Computed values

## MnS (Cmc21), on the lattice of MnSe
r2SCAN0 results
calculated energy gap: 4.72 eV

## orthorhombic Cd2Mg2S3Te (Pmmm)
r2SCAN+D4 results
calculated energy gap: 0.00 eV

## orthorhombic CdMg3S2Se2 (Cmm2), +1.5% biaxial strain in the (001) plane
HSE06@PBE results
calculated energy gap: 3.15 eV

## Ni6BSi2 (P-62m)
PBE+D2 results
calculated energy gap: 0.00 eV